Computed values

[HSE06] F6NaRhSr [P312], +2.4% biaxial strain in the (0001) plane, other dimensions held: avg. NN distance rNN = 2.083 angstrom, shortest Rh–X distance (X in the first shell) = 1.991 angstrom, maximum first-shell Rh–neighbour separation r_max = 1.991 angstrom
[HSE06+D3] C6H10N4O [P-1], at 0.5 GPa: unit-cell edge length a = 7.027 angstrom, lattice parameter b = 8.045 angstrom, c-axis lattice parameter = 8.331 angstrom, density = 1.278 g cm⁻³, avg. NN distance rNN = 1.116 angstrom, shortest N–X distance (X in the first shell) = 1.012 angstrom
[r2SCAN] Co5Pt6Si [Cmmm]: density = 15.38 g cm⁻³, avg. NN distance rNN = 2.544 angstrom, unit-cell edge length a = 3.837 angstrom, lattice parameter b = 11.63 angstrom, c-axis lattice parameter = 7.229 angstrom, mean Co-site bond distance (CN = 12) = 2.675 angstrom
[r2SCAN] La5Sb6Sc [C2/m]: unit-cell edge length a = 7.910 angstrom, lattice parameter b = 13.70 angstrom, c-axis lattice parameter = 7.915 angstrom, density = 6.039 g cm⁻³, avg. NN distance rNN = 3.154 angstrom, conventional unit-cell parameter β = 109.6 °
[PET-MAD-S 1.6 (machine-learned potential)] CaMg5GaSn [C2/c]: heat of formation = -0.25 eV per atom
[mBEEF] TiFeRhGe [F-43m]: heat of formation = -0.69 eV per atom
[PBEsol+DMFT] Ba2PdRhSn4 [Amm2], at 3 GPa: computed electronic band gap = 0.00 eV
[PBEsol+DMFT] CuO2Pb [Cmmm], on the lattice of CaCuO2: largest local d moment surviving at long times in the paramagnet = 0.057 Bohr magnetons, largest unscreened (instantaneous) d-shell local moment = 0.562 Bohr magnetons, mass enhancement factor = 1.044
[r2SCAN] Pt2S4Te2W [C2/m]: heat of formation = -0.24 eV per atom
[WC] CrPbPt6 [P4/mmm]: DOS near EF (about ±0.2 eV) = 1.086 states/eV per atom, spin polarisation of the electronic states near the Fermi level = 55.30 %, largest atomic spin magnetic moment = 2.523 Bohr magnetons, magnetocrystalline anisotropy energy E_MCA (positive favors an easy axis) = 0.469 meV atom⁻¹, uniaxial magnetocrystalline anisotropy constant Ku (positive for easy axis) = 4.800 MJ/m³, orbital moment m_orb of the most strongly magnetic element = 0.210 Bohr magnetons
[r2SCAN] chalcopyrite CdGeAs2 [I-42d], -3.6% biaxial strain in the (100) plane, other dimensions held (remark: doubtful): energy relative to the unstrained structure = 30.97 meV atom⁻¹
[rev-vdW-DF2] VPt3Se6Te2 [P3m1]: heat of formation = -0.41 eV per atom
[rev-vdW-DF2] Cu2HgS4Ti [I-42m] (remark: doubtful: it includes the strain energy of another functional's geometry): heat of formation = -0.67 eV per atom
[HSE06+D3] C16H8Br2As2O2 [P21/c] (remark: doubtful: the cells may differ in a second way, such as a distortion that only some of them made, so their differences needn't come from the stated change): density = 2.424 g cm⁻³, avg. NN distance rNN = 1.275 angstrom, unit-cell edge length a = 12.01 angstrom, lattice parameter b = 4.605 angstrom, c-axis lattice parameter = 14.44 angstrom, conventional unit-cell parameter β = 111.6 °
[r2SCAN+D3(BJ)] CH8N4O4Se [P-1], on the lattice of CH8N4O4S: CBM effective mass = 0.99 m_0
[r2SCAN] Ti3WAlCo [Amm2]: V/N = 15.3 A^3/atom